First-principles data

With PET-OMat-S (machine-learned potential), we obtain for tungsten diarsenide (WAs2) in Cmc21, No. 36 a volume of 17.4 A^3/atom.
Calculations on LaRhNiSnAs in P4/nmm, No. 129 with PBEsol yield a volume of 18.8 A^3/atom.